First-principles data

GaCoFeCr [F-43m, No. 216], on the lattice of CrFeCoSi by PET-OMat-S (machine-learned potential) → lowest Γ-point phonon frequency excluding acoustic modes (imaginary reported as negative) 202.9 cm^-1
Mn2GaC [C2/m] by r2SCAN → lowest Γ-point phonon frequency excluding acoustic modes (imaginary reported as negative) 119.6 cm^-1
In2Al2PAs3 [P3m1], +1.2% biaxial strain in the (10-10) plane by HSE06 → lowest Γ-point phonon frequency excluding acoustic modes (imaginary reported as negative) 44.43 cm^-1
CaRu2GeAs [I4mm] by HSE06 → lowest Γ-point phonon frequency excluding acoustic modes (imaginary reported as negative) 151.3 cm^-1
Au4Sc [I4/m, No. 87], +2.4% uniaxial strain along [110], other dimensions held by PBEsol → lowest Γ-point phonon frequency excluding acoustic modes (imaginary reported as negative) 72.30 cm^-1
Sn3Mn4Ca4Ge [I4mm, No. 107] by PBEsol (remark: not the ground state) → lowest Γ-point phonon frequency excluding acoustic modes (imaginary reported as negative) 51.91 cm^-1
ScLuTe2BrCl [Pmm2, No. 25] by SevenNet-l3i5+D3(BJ) (machine-learned potential) → lowest Γ-point phonon frequency excluding acoustic modes (imaginary reported as negative) 37.84 cm^-1
InYO2 [P63/mmc], on the lattice of InBiO2 by PBEsol → lowest Γ-point phonon frequency excluding acoustic modes (imaginary reported as negative) 44.63 cm^-1
Ru2AlSi2 [P-3m1] by PBEsol → lowest Γ-point phonon frequency excluding acoustic modes (imaginary reported as negative) 136.5 cm^-1
Al5N2As2Sb [R3m, No. 160] by r2SCAN → lowest Γ-point phonon frequency excluding acoustic modes (imaginary reported as negative) 43.70 cm^-1
Rh3Ta [P63/mmc, No. 194], on the lattice of WRh3 by SevenNet-0 (machine-learned potential) → lowest Γ-point phonon frequency excluding acoustic modes (imaginary reported as negative) 60.52 cm^-1
BiSbTe2Br2 [Pm] by HSE06+D3 → lowest Γ-point phonon frequency excluding acoustic modes (imaginary reported as negative) 46.79 cm^-1
SnInCu10 [C2/m, No. 12] by PBEsol → lowest Γ-point phonon frequency excluding acoustic modes (imaginary reported as negative) 49.01 cm^-1
Ca2Cu2In [Immm] by PBEsol → lowest Γ-point phonon frequency excluding acoustic modes (imaginary reported as negative) 87.64 cm^-1, λ 0.255, electronic mean free path at T = 300 K 11.54 nm
In4AlN4Sb [R3m] by PBEsol → lowest Γ-point phonon frequency excluding acoustic modes (imaginary reported as negative) 35.32 cm^-1
CGe3 [P-4m2] by PET-OMat-S (machine-learned potential) → lowest Γ-point phonon frequency excluding acoustic modes (imaginary reported as negative) 112.5 cm^-1
Rh5W3 [Amm2, No. 38], at 1.5 GPa by r2SCAN → lowest Γ-point phonon frequency excluding acoustic modes (imaginary reported as negative) 97.16 cm^-1
Ge2S3 [R-3], -1% uniaxial strain along [0001] by rVV10 → lowest Γ-point phonon frequency excluding acoustic modes (imaginary reported as negative) 72.93 cm^-1
L12 Pt3Mn, -1.6% biaxial strain in the (110) plane by PBEsol → lowest Γ-point phonon frequency excluding acoustic modes (imaginary reported as negative) 121.7 cm^-1
Ti2CuAl3 [Cmmm] by PET-OMat-S (machine-learned potential) → lowest Γ-point phonon frequency excluding acoustic modes (imaginary reported as negative) 133.4 cm^-1
In2SbPS6 [Pmn21, No. 31] by PBEsol → lowest Γ-point phonon frequency excluding acoustic modes (imaginary reported as negative) -163.5 cm^-1
W4Se5Te3 [P3m1], +1% uniaxial strain along [1-100] by rVV10 → lowest Γ-point phonon frequency excluding acoustic modes (imaginary reported as negative) 13.63 cm^-1
Sn2Li2RbCsS4 [Cm, No. 8] by MACE-MPA-0 (machine-learned potential) → lowest Γ-point phonon frequency excluding acoustic modes (imaginary reported as negative) 22.85 cm^-1
HfNa2Cl4Br2 [I4/m, No. 87] by PET-OMAD-S (machine-learned potential) → lowest Γ-point phonon frequency excluding acoustic modes (imaginary reported as negative) -48.87 cm^-1